DFT results

We ran r2SCAN on Cs1 F5 Hf1 in P1 and found that its volume is 17 Å³/atom.